Calculated properties

1. SrAs₂O₆ in #162, (2-1-12) facet: r2SCAN+rVV10 E_surf 0.99 J m⁻²
2. BiGeSe₄ in #14: r2SCAN+rVV10 net magnetization 0.00 Bohr magnetons per atom
3. SrLaCuN2 in P4/nmm: DFT-r2SCAN crystal density 5.94 g/cm3, decomposition energy ΔEd (compound minus competing phases) 15 meV atom⁻¹, cohesion energy 4.77 eV atom⁻¹, D(EF) 0.09 per eV per atom
4. K3SrNb2Mo2O12 in Fdd2: DFT-r2SCAN calculated energy band gap 0.00 eV
5. CoGaSn₂Sb₃ in #1: r2SCAN+rVV10 mean atomic volume 26.6 A^3/atom
6. TmHf₃O₃N₃ in #199: DFT-HSE06 (remark: 4f levels left out) calculated smallest direct band-gap energy Eg,dir 4.12 eV
7. HoMnPS in #156: r2SCAN+rVV10 mean atomic volume 21.6 A^3/atom
8. Nb₆Si₅ in #72, ISPIN = 1: DFT-r2SCAN calculated energy band gap 0.00 eV
9. La3Th3PaO13 in R-3: DFT-r2SCAN G 72 GPa, Young's modulus of elasticity 187 GPa
10. NaZnAl2N3 in Pmn21: DFT-r2SCAN mean atomic volume 11.8 A^3/atom
11. CsMgBe₃F₉ in #188: DFT-r2SCAN ΔHf -3.56 eV atom⁻¹
12. BeO in #136: DD-r2SCANH offset of the lowest direct gap above the band gap computed with DD-r²SCANH 0.04 eV
13. GaTa₃N₆ in #1: DFT-r2SCAN net magnetization 0.00 Bohr magnetons per atom
14. Bi₂Mg₉Te₆ in #199: DFT-HSE06 calculated energy band gap 2.00 eV
15. MgCN₂ in #166: r2SCAN+rVV10 crystal density 2.48 g/cm3, decomposition energy ΔEd (compound minus competing phases) -324 meV atom⁻¹, cohesion energy 5.57 eV atom⁻¹
16. CoAl₂Se₄ in #113: r2SCAN+rVV10 net magnetization 0.00 Bohr magnetons per atom
17. Ag₂ScSbO₅ in #143: r2SCAN+rVV10 maximum local moment m_max 0.07 μB, μ0M 0.00 T, magnitude of the spin polarization at the Fermi level 69 %
18. MgGa₂GeO₆ in #15: DFT-r2SCAN mean atomic volume 10.6 A^3/atom
19. Ba₂NiGe₂P₅ in #2: DFT-r2SCAN mean atomic volume 23.4 A^3/atom
20. Ta₂Ru₃ in #2: DFT-r2SCAN mean atomic volume 15.3 A^3/atom
21. LiMgHf₂Ir₂AlSn in #160, (11-20) facet: DFT-r2SCAN E_surf 1.74 J m⁻²
22. LaPd5 in P6/mmm: DFT-r2SCAN crystal density 10.08 g/cm3, decomposition energy ΔEd (compound minus competing phases) -36 meV atom⁻¹, cohesion energy 4.67 eV atom⁻¹, D(EF) 0.99 per eV per atom
23. Cd₂AsSe₄F in #4: r2SCAN+rVV10 ΔHf -0.73 eV atom⁻¹
24. RhSb₂ in #58: r2SCAN+rVV10 crystal density 8.72 g/cm3, cohesion energy 4.29 eV atom⁻¹, D(EF) 0.222 per eV per atom; vs observed: RhSb2 (P21/c): density = 9 g/cm³ (X-ray density)
25. Ti₂Mn₃Al in #194, (20-21) facet: DFT-r2SCAN E_surf 2.02 J m⁻²
26. LiBa2TcO6 in Fm-3m: DFT-r2SCAN G 49 GPa, Young's modulus of elasticity 126 GPa
27. Ag₂AlSn₃Ge₃ in #164: DFT-r2SCAN crystal density 6.05 g/cm3, decomposition energy ΔEd (compound minus competing phases) 69 meV atom⁻¹, cohesion energy 3.37 eV atom⁻¹, D(EF) 0.15 per eV per atom
28. Mo₄NH₂ in #55, (1 2 1) facet: DFT-r2SCAN E_surf 2.28 J m⁻²
29. SrScO₂ in #11: DFT-r2SCAN ΔHf -3.10 eV atom⁻¹
30. V₄Co₂BeB₁₂ in #71: DFT-r2SCAN net magnetization 0.00 Bohr magnetons per atom
31. Cr₂ReO₆ in #136: r2SCANh calculated energy band gap 1.07 eV
32. NaCaP in #189: DFT-r2SCAN ΔHf -0.97 eV atom⁻¹